Computed values

[DSH] C16H20S2 in P-1, at 1 GPa: computed smallest direct gap = 4.470 eV
[MACE-MPA-0 (machine-learned potential)] CsNaTlPO4 in I-4: lowest optical phonon at the zone centre (negative if imaginary) = -53.84 cm⁻¹
[r2SCAN] Au2ZnSiS2Te2 in C2 (remark: doubtful: two programs disagree under PBEsol): lattice constant c = 5.198 Å
[HISS] Fe2Al3Si in Fd-3m, cubic: computed band gap = 0.00 eV